AlLaCa2O (space group P4/mmm, no. 123); r2SCAN meta-GGA; shear modulus: 44.5 GPa; Young's modulus: 107 GPa; Poisson ratio: 0.21; density: 3.69 g/cm³; hydrostatic bulk modulus: 60.9 GPa; universal anisotropy index: 0.16
Pd2Ba6N (space group P21/c, no. 14); r2SCAN meta-GGA; resistivity times mean free path along worst axis: 61.9 ×10⁻¹⁶ Ω m²